Simulation summary

Compound  System  Theory  Remark  Result
β-Si3N4(0001) (NH2: 6.0 nm⁻², NH: 6.0 nm⁻²)  etch step (*N)2(*NH)Si(OH) + H2O(g) → (*N)2Si(OH)2···*NH2 (H2O adding across the Si-N back bond (to *NH)), simulation box with 1.50 nm² in-plane area  transition-state theory on r²SCAN+rVV10  this method missed its lab check on barriers  log10 of the forward rate per vacant site (s⁻¹) from the gas at a reactant partial pressure of 1 Torr and 25 °C -22.7; log10 of the forward rate per vacant site (s⁻¹) from the gas at a reactant partial pressure of 1 Torr and 250 °C -12.1; log10 of the forward rate per vacant site (s⁻¹) from the gas at a reactant partial pressure of 1 Torr and 600 °C -6.4; log10(k/s⁻¹) for barrier crossing from the adsorbed state at 25 °C -21.2; log10(k/s⁻¹) for barrier crossing from the adsorbed state at 250 °C -7.1; log10(k/s⁻¹) for barrier crossing from the adsorbed state at 600 °C 0.3
CCHCHCHC* → CCHCCHC* + H* on Ru(0001)  -  rev-vdW-DF2  not checked against measurements  ΔE_rxn (species adsorbed separately) 0.57 eV
gas-phase dissociative electron attachment e⁻ + Si(allyl)H3 → Si(allyl)H2 + H⁻  -  B2GP-PLYP-D3(BJ)//ωB97X-D3(BJ)  not checked against measurements  thermodynamic threshold energy at 0 K 3.44 eV
2×1-reconstructed Si(100) with OH and H sharing each dimer and no alternation of the OH side along the row  reaction O-H* + GaMe3 → O-GaMe2* + CH4 (first ligand exchange), slab model with a 1.18 nm² lateral cell  ωB97M-V//r²SCAN+rVV10 with a CCSD(T) cluster correction  r2SCAN+rVV10 missed its lab check on barriers; includes a rearrangement after desorption  Ea,overall incl. desorption (largest energy increase from any state to a later one) 1.09 eV